Calculated properties

Within r²SCAN+U, Na3Fe(SO4)3 (R-3, #148) is found to have a field gradient Vzz (Na) of 0.75 ×10²¹ V/m², a field gradient's asymmetry (Na) of 0.39, a quadrupole coupling size (Na) of 1.89 MHz, a highest NQR line (Na) of 0.967 MHz, a field gradient Vzz (S) of -3.03 ×10²¹ V/m² and a field gradient's asymmetry (S) of 0.95. Within DFT-r2SCAN, Sc2InAlC (P4/mmm, #123) is found to have a field gradient Vzz (C) of 1.65 ×10²¹ V/m² and a field gradient's asymmetry (C) of 0.00. TeS2 (P-3m1) was studied in r²SCAN+rVV10, where its field gradient Vzz (Te) equals 1.66 ×10²¹ V/m², its field gradient's asymmetry (Te) equals 0.00, its field gradient Vzz (S) equals -0.23 ×10²¹ V/m², its field gradient's asymmetry (S) equals 0.00, its quadrupole coupling size (S) equals 0.379 MHz and its highest NQR line (S) equals 0.190 MHz. BiCoFeO5 (Pbam, #55) was studied in r²SCAN+U, where its field gradient Vzz (Bi) equals -12.4 ×10²¹ V/m², its field gradient's asymmetry (Bi) equals 0.17, its quadrupole coupling size (Bi) equals 126 MHz, its highest NQR line (Bi) equals 21.0 MHz, its field gradient Vzz (Co) equals -0.69 ×10²¹ V/m² and its field gradient's asymmetry (Co) equals 0.39.